Task: estimate the HSE06 result for a nearest-neighbor Ta_Hf–Sc_Hf pair in monoclinic HfO2 (charge +1, spin 1/2, about C1 symmetry, nucleus: Hf with 7 O at 2.04 to 2.21 Å, 2.14 Å from the atom with the most spin).
Answer: ∫(ρ↑ − ρ↓) dV over the atom's Voronoi cell -0.013 electrons, s-orbital spin population in the atom's PAW sphere -0.001 electrons, integrated p spin density inside the atomic PAW sphere -0.001 electrons and d-orbital spin population in the atom's PAW sphere -0.014 electrons

Task: estimate the PBEsol on HSE06 geometries result for Mo_Si in 3C-SiC (F-43m) (3C polytype, charge +1, spin 1/2, about D2d symmetry, nucleus: Si with 4 C at 1.88 to 1.89 Å, 4.36 Å from the atom with the most spin, mean of 4 alike).
Answer: ∫(ρ↑ − ρ↓) dV over the atom's Voronoi cell 0.000 electrons

Q: What does HSE06 give for a nearest-neighbor Sc_Zr–Sc_Zr pair in baddeleyite (ZrO2) (charge -1, spin 1/2, about C1 symmetry, nucleus: Sc with 7 O at 2.06 to 2.35 Å, part of the defect, 2.19 Å from the atom with the most spin) (remark: this charge is never the stable one)?
A: The ∫(ρ↑ − ρ↓) dV over the atom's Voronoi cell is -0.008 electrons, the s-orbital spin population in the atom's PAW sphere is -0.001 electrons, the integrated p spin density inside the atomic PAW sphere is -0.002 electrons and the d-orbital spin population in the atom's PAW sphere is -0.009 electrons.

Task: estimate the r²SCAN on HSE06 geometries result for Ti_Ga in zinc-blende GaP (charge -1, spin 1, about Td symmetry, nucleus: P with 4 Ga at 2.35 to 2.36 Å, 5.97 Å from the atom with the most spin, mean of 12 alike).
Answer: ∫(ρ↑ − ρ↓) dV over the atom's Voronoi cell 0.004 electrons

Q: What does DD-PBE0 on HSE06 geometries give for Au on Si's site next to Sb on Si's site in diamond cubic Si (Fd-3m) (charge -1, spin 1/2, about Cs symmetry, nucleus: Si with 3 Si at 2.32 to 2.33 Å and 1 Au at 2.35 Å, 2.35 Å from the atom with the most spin)?
A: The ∫(ρ↑ − ρ↓) dV over the atom's Voronoi cell is 0.015 electrons.

Task: estimate the r²SCAN on HSE06 geometries result for Zr_C in diamond (C) (charge +1, spin 1/2, about Cs symmetry, nucleus: C with 4 C at 1.49 to 1.58 Å and 1 Zr at 2.54 Å, 1.49 Å from the atom with the most spin, mean of 2 alike).
Answer: ∫(ρ↑ − ρ↓) dV over the atom's Voronoi cell 0.015 electrons

Task: estimate the DD-PBE0 on HSE06 geometries result for a nearest-neighbor Ti_Hf–Al_Zr pair in HfZrO4 (Pc) (polar orthorhombic phase, Hf and Zr in alternate (001) planes, charge 0, spin 1/2, about C1 symmetry, nucleus: Hf with 7 O at 2.00 to 2.31 Å, 2.31 Å from the atom with the most spin) (remark: a lower, rearranged state exists).
Answer: ∫(ρ↑ − ρ↓) dV over the atom's Voronoi cell -0.008 electrons

Task: estimate the HSE06 result for Pt on Ga's site in zinc-blende GaAs (F-43m) (charge -2, spin 1/2, about Cs symmetry, nucleus: Ga with 4 As at 2.43 to 2.47 Å, 3.84 Å from the atom with the most spin, mean of 2 alike).
Answer: ∫(ρ↑ − ρ↓) dV over the atom's Voronoi cell 0.026 electrons, s-orbital spin population in the atom's PAW sphere 0.008 electrons, integrated p spin density inside the atomic PAW sphere 0.009 electrons and d-orbital spin population in the atom's PAW sphere 0.005 electrons